[r2SCAN meta-GGA] ordered Hf0.5Ti0.5O2 in P1, triclinic: largest linear electro-optic coefficient = 4.20 pm/V, maximum n³r = 47.1 pm/V, maximum electro-optic figure of merit n³r/ε (ε along the field) = 1.97 pm/V
[r2SCAN meta-GGA] BaCa(BO3)F in Cm: largest linear electro-optic coefficient = 2.62 pm/V, maximum n³r = 12.8 pm/V, maximum electro-optic figure of merit n³r/ε (ε along the field) = 1.00 pm/V
[r2SCAN and r2SCAN+rVV10] K3SbS4 in Cmc21: largest linear electro-optic coefficient = 4.19 pm/V, maximum n³r = 30.2 pm/V, maximum electro-optic figure of merit n³r/ε (ε along the field) = 4.26 pm/V
[r2SCAN meta-GGA] MgNa2SiO4 in Pc, monoclinic: largest linear electro-optic coefficient = 1.23 pm/V, maximum n³r = 4.63 pm/V, maximum electro-optic figure of merit n³r/ε (ε along the field) = 0.80 pm/V
[r2SCAN and r2SCAN+rVV10] AgGaTeS in Cc: largest linear electro-optic coefficient = 7.32 pm/V, maximum n³r = 175 pm/V, maximum electro-optic figure of merit n³r/ε (ε along the field) = 15.7 pm/V
[r2SCAN and r2SCAN+rVV10] 3R-tungsten disulfide: largest linear electro-optic coefficient = 1.12 pm/V, maximum n³r = 28.5 pm/V, maximum electro-optic figure of merit n³r/ε (ε along the field) = 2.61 pm/V
[r2SCAN meta-GGA] Zn2MgO3 in Imm2, orthorhombic: largest linear electro-optic coefficient = 2.46 pm/V, maximum n³r = 17.3 pm/V, maximum electro-optic figure of merit n³r/ε (ε along the field) = 2.31 pm/V
[r2SCAN meta-GGA] CdZn2S3 in Cc: largest linear electro-optic coefficient = 2.66 pm/V, maximum n³r = 34.2 pm/V, maximum electro-optic figure of merit n³r/ε (ε along the field) = 3.86 pm/V